DFT results

monoclinic (P21/c) Hf0.75Zr0.25O2 with Ge on 3.12% of the cation sites, stress-free, one quasi-random Hf23Zr8GeO64 cell; DFT-LDA (remark: not checked against measurements); pseudocubic lattice parameter, shortest axis 5.051 angstrom; intermediate-length cell edge in the pseudocubic setting 5.130 angstrom; pseudocubic long-axis length 5.233 angstrom
antipolar orthorhombic (Pbca) HfO2 with Ba on 6.25% of the cation sites and compensating vacancies on 3.12% of the O sites, clamped to the polar phase's (111) plane at +2% biaxial strain, in its own lowest orientation, one quasi-random Hf30Ba2O62 cell; r²SCAN+rVV10 (remark: not checked against measurements); pseudocubic lattice parameter, shortest axis 5.034 angstrom; intermediate-length cell edge in the pseudocubic setting 5.154 angstrom; pseudocubic long-axis length 5.315 angstrom
Sc/Mo-codoped ZrO2 in the antipolar Pbca phase, 6.25 cation% Sc and 3.12 cation% Mo, stress-free, Zr29Sc2MoO64 SQS supercell, one configuration; GGA-PBEsol (remark: not checked against measurements); pseudocubic lattice parameter, shortest axis 5.010 angstrom; intermediate-length cell edge in the pseudocubic setting 5.064 angstrom; pseudocubic long-axis length 5.237 angstrom
antipolar orthorhombic (Pbca) HfO2 with Sc on 9.38% of the cation sites and V on 9.38% of the cation sites, stress-free, one quasi-random Hf26Sc3V3O64 cell; r²SCAN (remark: not checked against measurements); pseudocubic lattice parameter, shortest axis 4.967 angstrom; intermediate-length cell edge in the pseudocubic setting 5.038 angstrom; pseudocubic long-axis length 5.197 angstrom
antipolar orthorhombic (Pbca) HfO2 with Mg on 6.25% of the cation sites and compensating vacancies on 3.12% of the O sites, clamped to the polar phase's (111) plane at +2% biaxial strain, in its own lowest orientation, one quasi-random Hf30Mg2O62 cell; r²SCAN (remark: not checked against measurements); pseudocubic lattice parameter, shortest axis 5.081 angstrom; intermediate-length cell edge in the pseudocubic setting 5.098 angstrom; pseudocubic long-axis length 5.260 angstrom
tetragonal (P42/nmc) ZrO2 with Mg on 3.12% of the cation sites, compensating vacancies on 1.56% of the O sites and uncompensated vacancies on 3.12% of the O sites, stress-free, one quasi-random Zr31MgO61 cell; r²SCAN (remark: not checked against measurements); pseudocubic lattice parameter, shortest axis 5.085 angstrom; intermediate-length cell edge in the pseudocubic setting 5.085 angstrom; pseudocubic long-axis length 5.200 angstrom
vacancy-compensated Ag-doped HfO2 in the antipolar Pbca structure, 6.25% Ag on cation sites, 4.69% V_O on O sites, stress-free, Hf30Ag2O61 SQS supercell, one configuration; GGA-PBEsol (remark: not checked against measurements); pseudocubic lattice parameter, shortest axis 4.982 angstrom; intermediate-length cell edge in the pseudocubic setting 5.091 angstrom; pseudocubic long-axis length 5.216 angstrom
monoclinic P21/c Hf0.5Zr0.5O2 co-doped with Ge (3.12%) and Ce (3.12%) on the cation sublattice, stress-free, Hf15Zr15GeCeO64 SQS supercell, one configuration; GGA-PBEsol (remark: not checked against measurements); pseudocubic lattice parameter, shortest axis 5.119 angstrom; intermediate-length cell edge in the pseudocubic setting 5.177 angstrom; pseudocubic long-axis length 5.315 angstrom